{"formula": "a-SiO2 surface at a coverage of 4.1 OH/nm²", "case": "band of the bend of OH bonded to Si (mixed with the motion of the slab's own bonds; the higher in wavenumber of 2 such; one mode per cell) at the reacting site before the step O-H* + SiMe3Cl → O-SiMe2Cl* + CH4, supercell cross-section 1.5 nm²", "xc": "r²SCAN+rVV10", "remark": "not checked against measurements; one small patch, and a learned potential made the glass; less sure, as it couples to atoms that were held", "infrared intensity (per cell, field normal to the surface) [km/mol]": 79}
{"formula": "alpha-quartz GeO2", "case": "pair made of a N dopant on an O site and an Al dopant on a Ge site, charge-state-specific ground-state geometry", "xc": "DFT-HSE06", "remark": "the pair may not be bound; the supercell may bias an open shell's anisotropy; not checked against measurements", "change in formation energy at a hydrostatic volume change of -1.5% (charge -1, Fermi level at the valence band top) [meV]": 22, "change in formation energy at a hydrostatic volume change of +1.5% (charge -1, Fermi level at the valence band top) [meV]": -25, "change in formation energy at -2% biaxial strain in the (001) plane (charge -1, Fermi level at the valence band top) [meV]": 45, "change in formation energy at +2% biaxial strain in the (001) plane (charge -1, Fermi level at the valence band top) [meV]": -79, "change in formation energy at -1% strain under uniaxial stress along [100] in the most favourable orientation (charge -1, Fermi level at the valence band top) [meV]": 2, "change in formation energy at +1% strain under uniaxial stress along [100] in the most favourable orientation (charge -1, Fermi level at the valence band top) [meV]": -28}
{"formula": "single Mo adatom on the Co(0001) surface whose outermost layer is one-quarter Ag", "xc": "transition-state theory on RPBE", "remark": "not checked against measurements; functionals disagree on its spin; the added element's arrangement is assumed; the prefactor is assumed, and may be tenfold off", "rate per path of exchange with a surface atom (25 °C) [s⁻¹]": 8.6e-09, "rate per path of exchange with a surface atom (100 °C) [s⁻¹]": 0.00014, "rate per path of exchange with a surface atom (250 °C) [s⁻¹]": 8.3, "rate per path of exchange with a surface atom (400 °C) [s⁻¹]": 3700}
{"formula": "HfZrO4", "sg": "Pc", "case": "Mg on Hf's site next to Y on Hf's site, polar orthorhombic phase, Hf and Zr in alternate (001) planes, charge 0, spin 1/2, about C1 symmetry, nucleus: O with 2 Hf at 2.09 to 2.13 Å, 1 O at 2.17 Å and 1 Zr at 2.21 Å, 2.17 Å from the atom with the most spin", "xc": "r²SCAN on HSE06 geometries", "remark": "a lower, rearranged state exists", "quadrupole coupling eQVzz/h of ¹⁷O [MHz]": -5.02, "net spin on the atom (in its Voronoi cell) [electrons]": 0.363}
{"formula": "InGaZnO4 (amorphous)", "case": "reaction Ga-O + H2O → Ga-OH + H-O of one molecule with one Ga-O bond, single typical site, bond length 1.84 Å, target Ga coordination: 4 O, leaving O coordination: 2 Ga and 1 Zn, angles to the bond at O: 115°, 122°", "xc": "PBE0-D3(BJ) on r²SCAN+rVV10 geometries", "remark": "a learned potential made the glass; the attacked bond doesn't fully break", "calculated gap of the cell at Γ (in the product) [eV]": 3.39}
{"formula": "bare α-Al2O3(0001)", "case": "reaction WCl5 → WCl4* + Cl* (dissociative adsorption), slab area 1.37 nm² per cell", "xc": "r²SCAN+rVV10", "zero-point correction to the activation barrier (from the adsorbed state) [eV]": -0.02, "zero-point correction to the transition-state energy (relative to the separated reactants) [eV]": 0.02, "zero-point correction to the reaction energy (from the separated reactants to the product) [eV]": 0.02}
{"formula": "hexagonal Ti3SiC2", "sg": "#194", "case": "Mn dopant on a C site", "xc": "optB86b-vdW on r²SCAN geometries", "remark": "not checked against measurements", "solution energy (against bulk Mn and diamond) [eV]": 5.18}
{"formula": "bare GaAs (110) substrate", "case": "surface As atom (bonded to 3 Ga, and to Ga of the adsorbate; 0.2 Å below the adsorbate-free surface's top heavy atom; one of 2 alike) beside reacted GaEt3 (split into C4H10Ga (on As) and C2H5 (on Ga)), θ = 0.74 nm⁻²", "xc": "PBEsol ΔSCF on r²SCAN+rVV10 geometries", "remark": "its lab check passed, but had no case like this; other products may be lower", "core-level As 3d5/2 binding-energy shift (relative to the substrate's own line) [eV]": -0.02}
{"formula": "Ga-Lu co-doped h-BN-like AlN (8.33% Ga, 8.33% Lu of cation sites), constrained to be planar", "case": "zero external stress, random alloy modelled by one Al40Ga4Lu4N48 SQS", "xc": "DFT-r2SCAN", "remark": "not checked against measurements", "energy relative to the wurtzite phase [meV per formula unit]": 244.6}
{"formula": "solution-phase equilibrium [Hg(CH3N5)(OH)(H2O)2]⁺ ⇄ [Hg(CH2N5)(OH)(H2O)] + H⁺ + H2O (solvent: water)", "case": "ligand, in any protonation state: 5-aminotetrazolate", "xc": "ωB97M-V/C-PCM//B3LYP-D4 with no outer waters and a literature proton hydration energy", "remark": "the same calculation in ωB97M-V/SMD missed its lab check", "pKa at 25 °C": -0.9}
{"formula": "the reaction CH3NH2* → CH2NH2* + H* on Al-terminated Ni2Al3(10-11)", "xc": "optB88-vdW//rev-vdW-DF2", "remark": "not checked against measurements", "reaction energy (each species adsorbed separately) [eV]": -0.54}
{"formula": "H-containing amorphous SiOCN (11 at.% H, simulated as Si40O40N18C10H14)", "case": "reaction Si-O + HBr → Si-Br + H-O of one molecule with one Si-O bond, attack on the Si of an SiO4 unit at one 1.63 Å bond chosen for a low saddle point, leaving O shared by 2 Si with a bridging angle of 144°", "xc": "r²SCAN+rVV10", "remark": "the glass is a bond-switching model", "calculated gap of the cell at Γ (before the molecule comes) [eV]": 4.68, "calculated gap of the cell at Γ (with the molecule beside it, before it reacts) [eV]": 4.67, "calculated gap of the cell at Γ (at the transition state) [eV]": 4.21, "calculated gap of the cell at Γ (in the product) [eV]": 4.65}
{"formula": "Sn-doped t-ZrO2 (P42/nmc, 6.25% Sn on cation sites)", "case": "+2% biaxial strain relative to the polar phase's (111) plane, lowest-energy orientation for this phase, one Zr30Sn2O64 SQS cell", "xc": "DFT-r2SCAN", "remark": "not checked against measurements; the tetragonal cell is distorted, and is tetragonal only on average", "shortest edge of the pseudocubic cell [Å]": 5.123, "middle edge of the pseudocubic cell [Å]": 5.124, "longest edge of the pseudocubic cell [Å]": 5.282}
{"formula": "the gas-phase reaction MoOCl4 + SiF(OH)(OSiH3)2 → Mo(OSiF(OSiH3)2)(OH)Cl4", "case": "second reactant: a molecular model of a silanol beside a fluoride; surface modeled: silica", "xc": "ωB97M-V//ωB97X-D3(BJ)", "remark": "not checked against measurements", "reaction enthalpy at 298 K [kJ/mol]": 34.4, "Gibbs energy of reaction at 100 °C and 1 bar [kJ/mol]": 113.2, "Gibbs energy of reaction at 200 °C and 1 bar [kJ/mol]": 134.1, "Gibbs energy of reaction at 300 °C and 1 bar [kJ/mol]": 154.8, "Gibbs energy of reaction at 400 °C and 1 bar [kJ/mol]": 175.3}
{"formula": "a free-standing (101) film of 6 cation layers cut from tetragonal (P42/nmc) Hf0.5Zr0.5O2", "case": "indexed on a 3.6 × 3.6 × 5.2 Å cell, Hf and Zr in alternate planes, with 2 H2O taken up on each face, doped with 2 Gd for Hf and 1 O vacancy per 45 Å² cell, dopants in the outermost cation layer at the face with the higher vacuum level before doping", "xc": "r²SCAN on r²SCAN+rVV10 geometries", "remark": "not checked against measurements", "solution energy (taking up bixbyite Gd2O3 and giving off monoclinic HfO2) [eV per Gd]": -0.710}
{"formula": "β-Ga2O3", "case": "pair made of a Ge dopant on a Ga site and a Ca dopant on a Ga site, charge +1, spin 1/2, on the Ga site with 4 O at a mean 1.84 Å and the Ga site with 6 O at a mean 2.00 Å, about C1 symmetry, nucleus: Ge with 4 O at 1.73 to 1.77 Å, part of the defect, 4.85 Å from the atom with the most spin", "xc": "r²SCAN on HSE06 geometries", "remark": "the isotropic part lacks core polarization", "isotropic ⁷³Ge hyperfine coupling a [MHz]": 0.12, "axial ⁷³Ge hyperfine coupling b (A∥ = a + 2b) [MHz]": -0.02}
{"formula": "amorphous In-Zn oxide (In:Zn = 1:3)", "case": "In atom (bonded to 6 O; 3.52 Å from the defect) at an O vacancy (charge 0; the missing O was bonded to 2 In and 1 Zn; nearest metals Zn at 1.2 Å, In at 1.9 Å, In at 2.1 Å, Zn at 3.2 Å and Zn at 3.4 Å)", "xc": "DFT-r2SCAN", "remark": "such values missed their lab check, which had only other elements; a learned potential made the glass; the sign means little, as η is near 1", "quadrupole coupling C_Q of ¹¹⁵In [MHz]": 77, "field-gradient asymmetry η": 0.92}
{"formula": "bare cubic TaN(100), distorted", "case": "surface Ta atom (bonded to 5 N, and to N of the adsorbate; 0.5 Å below the adsorbate-free surface's top heavy atom; one of 2 alike) beside intact adsorbed Ta(NMe2)5, coverage 0.65 per nm²", "xc": "RPBE ΔSCF on r²SCAN+rVV10 geometries", "remark": "its lab check passed, but had no case like this; the thin slab distorts; the surface is metastable, as it has a lower form; partly dissociated, with a bond stretched by over 18%; the slab is probably too thin, so it may be 0.4 eV off", "core-level Ta 4f7/2 binding-energy shift (relative to the substrate's own line) [eV]": -0.20}
{"formula": "Ru at the Σ5 (310)[001] symmetric tilt grain boundary in bcc W", "case": "substituting for W, 3.15 solute atoms per nm²", "xc": "DFT-r2SCAN", "shortest Ru-W distance [Å]": 2.50, "Bader charge of the Ru solute [e]": -0.76, "expansion normal to the boundary, relative to the clean one [Å]": -0.06}
{"formula": "Ti", "sg": "P63/mmc", "case": "Ca migration by the vacancy mechanism, on Ti's site, paired with a vacancy of Ti", "xc": "PBEsol on r²SCAN geometries", "remark": "not checked against measurements; a structure wasn't relaxed in its final electronic state", "migration barrier (in all three dimensions) [eV]": 0.90, "top of the highest hop in which the guest moves (above the lowest guest-vacancy pair) [eV]": 0.90, "solute-vacancy binding energy (positive if they attract) [eV]": 0.67}
{"formula": "Y3Al5O12 garnet", "case": "Be dopant on an Al site, Wyckoff 24d, CN = 4 (O), d_avg = 1.77 Å, μ_i = μ_i(elemental phase)", "xc": "rev-vdW-DF2 with HSE06 band edges", "remark": "not checked against measurements", "formation energy with Fermi level in mid gap [eV]": 1.96, "most stable charge with Fermi level in mid gap [e]": -1}
{"formula": "the reaction Cu(P(CH3)3)(Cp)* → Cu(cyclo[CCHCHCHCH])(P(CH3)3)* + H* on Al/Cu-terminated η2-CuAl(001) (axes b < c < a)", "xc": "harmonic transition-state theory on RPBE//rev-vdW-DF2", "log10 of the forward rate constant in s⁻¹ (200 °C)": 4.0, "log10 of the forward rate constant in s⁻¹ (300 °C)": 5.6, "log10 of the forward rate constant in s⁻¹ (400 °C)": 6.8, "log10 of the backward rate constant in s⁻¹ (300 °C, per site at unit coverages)": 1.0, "log10 of the reaction probability per collision from the gas (300 °C)": -9.9}
{"formula": "(111)-oriented BaF2 surface", "case": "reaction Ba* + F* + C2H6(g) → Ba(C2H5)* + HF(g) at a top Ba atom (originally bonded to 7 F), 1.48 nm^2 surface supercell", "xc": "RPBE//r²SCAN+rVV10", "remark": "not checked against measurements", "reaction energy of the ligand's uptake [eV]": 3.48}
{"formula": "the reaction Ru(C6H6)(tmm)(g) + 4 CH3CH(CH3)OH(g) → Ru(s) + 4 CH3C(CH2)OH(g) + 5 C2H4(g)", "case": "tmm: trimethylenemethane", "xc": "CCSD(T) with measured sublimation enthalpies", "reaction enthalpy at 298 K [eV]": 4.16}